Simulation summary

a shorted capacitor of polar (Pca21) Hf0.5Zr0.5O2 (001) between Ti-ended TiB2(0001) electrodes, 8 cation planes thick, ordered alloy, AlB2-type TiB2 strained to fit the film, abrupt single-domain model, polarization counted from cubic fluorite, polarized from bottom to top, with one O moved from the film's outermost layer into the electrode at the bottom interface, one per 79 Å², neutral cell
functional: PBEsol with a finer k-mesh on r²SCAN+rVV10 geometries
remark: the same calculation in r2SCAN+rVV10 missed its lab check; includes a change in the film far from the defect
energy to move that O into the electrode: 7.19 eV

a shorted capacitor of polar (Pca21) HfO2 (001) between RuAl(110) electrodes, 8 cation planes thick, CsCl-type RuAl strained to fit the film, abrupt single-domain model, polarization counted from cubic fluorite, polarized from bottom to top, with one O moved from the film's outermost layer into the electrode at the bottom interface, one per 79 Å², neutral cell
functional: spin-polarized r²SCAN+rVV10 on geometries relaxed without spin
remark: the same calculation in r2SCAN+rVV10 missed its lab check
energy to move that O into the electrode: 2.22 eV